{"compound": "AcBiFe2O6", "space_group": "Cm", "method": "DFT-r2SCAN", "heat of formation [eV/atom]": -2.1}
{"compound": "BaCa2Br6", "space_group": "P-31m", "method": "DFT-PBE", "theoretical band gap [eV]": 4.7}
{"compound": "Li2ScTl", "space_group": "R-3m", "method": "DFT-r2SCAN", "volumetric mass density [g/cm3]": 5.41, "decomposition energy (negative if stable) [meV/atom]": 17, "E_coh [eV/atom]": 2.58, "total DOS at the Fermi energy [per eV per atom]": 0.46}
{"compound": "Cs2KLiBr4", "space_group": "P4_2/mcm", "method": "r2SCAN+rVV10", "theoretical band gap [eV]": 4.8}
{"compound": "FeN", "space_group": "Fm-3m", "method": "DFT-r2SCAN", "highest magnetic moment on any atom [μ_B]": 3.58, "volume magnetization μ_0M [T]": 0.00, "modulus of the electron spin polarization P(E_F) [%]": 0.0, "ferromagnetic stabilization energy relative to the lowest competing magnetic order [meV per magnetic atom]": -62}
{"compound": "Cr2SiB2", "space_group": "Pmmn", "method": "DFT-r2SCAN", "volumetric mass density [g/cm3]": 5.66, "decomposition energy (negative if stable) [meV/atom]": 67, "E_coh [eV/atom]": 5.09, "total DOS at the Fermi energy [per eV per atom]": 0.42}
{"compound": "UAu2Cd2", "space_group": "I4/mmm", "method": "DFT-PBE", "atomic volume [Å3/atom]": 23}
{"compound": "CaMgRhH6", "space_group": "F-43m", "method": "DFT-r2SCAN", "volumetric mass density [g/cm3]": 3.52, "decomposition energy (negative if stable) [meV/atom]": 55, "total DOS at the Fermi energy [per eV per atom]": 0.20}
{"compound": "NaPa(AsO4)2", "space_group": "I-4", "method": "DFT-r2SCAN", "heat of formation [eV/atom]": -2.2}
{"compound": "AgMnFeCl6", "space_group": "R3", "method": "r2SCAN+U+rVV10", "heat of formation [eV/atom]": -1.1}
{"compound": "MnRuPt8", "space_group": "P4/m", "method": "DFT-r2SCAN", "highest magnetic moment on any atom [μ_B]": 4.02, "volume magnetization μ_0M [T]": 0.00, "modulus of the electron spin polarization P(E_F) [%]": 0.0, "ferromagnetic stabilization energy relative to the lowest competing magnetic order [meV per magnetic atom]": -13}
{"compound": "K2MoO2S2", "space_group": "C2/m", "method": "DFT-PBE", "volumetric mass density [g/cm3]": 2.57, "decomposition energy (negative if stable) [meV/atom]": 14, "E_coh [eV/atom]": 4.46}
{"compound": "KMn3AsTe2", "space_group": "C2/m", "method": "DFT-r2SCAN", "heat of formation [eV/atom]": -0.7}
{"compound": "PbBi2S4", "space_group": "R-3m", "method": "HSE06 with spin-orbit coupling", "theoretical band gap [eV]": 0.7}
{"compound": "YRhTe", "space_group": "F-43m", "method": "DFT-r2SCAN", "bulk elastic modulus [GPa]": 106}
{"compound": "Pr2Co9B6", "space_group": "R-3m", "method": "DFT-PBE", "volumetric mass density [g/cm3]": 7.48, "decomposition energy (negative if stable) [meV/atom]": 79, "total DOS at the Fermi energy [per eV per atom]": 0.36}